Task: estimate the GW (G₀W₀@r²SCAN) result for Sr2ZrGeO6 (I4/m).
Answer: calculated bandgap 6.71 eV

Task: estimate the r2SCAN meta-GGA result for GeNbTc2 (Fm-3m, #225).
Answer: volume per atom 14.9 Å^3/atom

Q: What does r2SCAN meta-GGA give for BeScSi (P6_3/mmc, #194)?
A: The volume per atom is 15.1 Å^3/atom.

Task: estimate the r2SCAN meta-GGA result for I2SeSn2 (R-3m, #166).
Answer: conduction-band density of states effective mass 0.29 m0, effective electron mass mn* in the direction of lowest mass 0.25 m0, electron effective mass in the heaviest direction 0.53 m0, vertical energy gap from the conduction band edge to the next band up 0.79 eV, hole density-of-states effective mass 0.26 m0 and effective hole mass mh* along the direction of smallest mass 0.22 m0

Q: What does r2SCAN meta-GGA give for ScHfON (P4/mmm)?
A: The volume per atom is 11.3 Å^3/atom.

Q: What does r²SCAN with spin-orbit coupling give for ordered Hg0.5Zn0.5Se (P-4m2, #115)?
A: The overall single-axis fraction of the CBM spin texture (r2SCAN) is 50 % and the r2SCAN VBM valley splitting is 0.000 meV.

Task: estimate the r²SCAN, of the electrons alone result for Br6TeTl2 (P4/mnc, #128).
Answer: refractive index anisotropy (Δn) 0.006 and optical refractive index 2.269

Task: estimate the r²SCAN, from the Fermi surface result for PaRuSn (Pnma, #62).
Answer: average plasma frequency 1.89 eV

Q: What does isotropic Eliashberg theory in PBEsol give for ReTc3 (P-6m2, #187)?
A: The isotropic Eliashberg Tc is 8.0 K.

Task: estimate the r2SCAN meta-GGA result for ordered SrMg1.5Cd0.5 (R-3m, #166).
Answer: Drude plasma frequency calculated with r2SCAN 4.58 eV, ρ(300 K) for 8 nm × 8 nm wire from r2SCAN 37.0 μΩ-cm, phonon-limited resistivity at 77 K from the Ziman formula (r2SCAN) 3.98 μΩ-cm, phonon-limited (1/ρ)(dρ/dT) at room temperature from r2SCAN 0.352 % per K, Drude relaxation time at room temperature (r2SCAN) 10.9 fs and resistivity anisotropy ρ_max/ρ_min 1.03

Q: What does r2SCAN meta-GGA give for GaGe3Ir2 (Cm, #8)?
A: The ρ_calc is 11.20 g cm⁻³, the atomisation energy per atom is 5.09 eV/atom and the N(EF) is 0.272 per eV per atom.

Q: What does vdW-DF-cx give for Ge2I2Te (R3m, #160)?
A: The formation energy from the elements is -0.20 eV/atom.

Task: estimate the r2SCAN meta-GGA result for BOF (Pca21).
Answer: ρ_calc 2.65 g cm⁻³, ΔE vs. competing phases -16 meV atom⁻¹ and atomisation energy per atom 6.06 eV/atom

Task: estimate the DFT (PBEsol) result for LiMg4InSn (P4/mmm).
Answer: magnetic moment 0.00 μB/atom

Task: estimate the DFT (PBEsol) result for CoHO2 (R-3m, #166).
Answer: magnetic moment 0.00 μB/atom

Task: estimate the r2SCAN meta-GGA result for BrISn (Pnma, #62).
Answer: largest principal effective mass of holes 0.94 m0, energy separation to the next band at the valence band maximum 0.00 eV, closest approach in energy of the next band to the lowest conduction band in the vicinity of the CBM 0.00 eV, minimum energy spacing between the highest and second-highest valence bands near the band edge 0.00 eV and direction-averaged effective mass of electrons or holes, whichever is heavier (r2SCAN) 0.87 m0

Task: estimate the r²SCAN+rVV10 result for HgS2Ta (Pbcm, #57).
Answer: volume per atom 21.5 Å^3/atom

Task: estimate the r²SCAN+rVV10 result for CoIRuY2 (P6_3mc, #186).
Answer: majority-minus-minority spin polarisation of the current -36 %, vF (rms) 2.83 10⁵ m/s, smallest principal plasma frequency 1.22 eV, resistivity × mean free path (ρλ) 46.5 10⁻¹⁶ Ω m², ρλ along the best axis 36.9 10⁻¹⁶ Ω m² and (ρλ)_max (worst axis) 96.5 10⁻¹⁶ Ω m²

Task: estimate the HSE06 hybrid DFT result for Al3CoO6 (R3, #146).
Answer: calculated direct band gap 4.82 eV

Task: estimate the r²SCAN+rVV10 with independent particles and HSE06's gap, at 589 nm result for chalcopyrite AgAlTe2.
Answer: Δn at 589 nm (for hν < direct Eg) 0.025 and refractive index at 589 nm (for photon energies below the direct gap) 3.06

Task: estimate the Boltzmann equation in PET-MAD, on a structure that the potential relaxed and DFT didn't result for LiRhO2 (Fd-3m) (temperature: 300).
Answer: average phonon linewidth-to-frequency ratio at room temperature from the Boltzmann transport equation with a machine-learned interatomic potential 11.3 %

Q: What does HSE06 hybrid DFT give for CuORb (Cmcm, #63)?
A: The calculated bandgap is 2.33 eV.

Q: What does r²SCAN+rVV10 give for CsNb6Se8 (P-3, #147)?
A: The magnetic moment is 0.00 μB/atom.

Q: What does r2SCAN meta-GGA give for L21 InPt2Sc?
A: The volume per atom is 17.5 Å^3/atom.